Simulation summary

When a surface Ir atom (bonded to 9 Ir, and to C of the adsorbate; 0.1 Å above the adsorbate-free surface's top heavy atom) beside intact adsorbed hexafluoroacetylacetone (enol) on bare (111)-oriented iridium surface (coverage 0.98 per nm²) is calculated with r2SCAN on r2SCAN+rVV10 geometries, the atoms-in-molecules (AIM) charge on Ir in the ground state is 0.03 e and the Q_Bader of Ir (final state, incl. core-hole charge) is -0.13 e.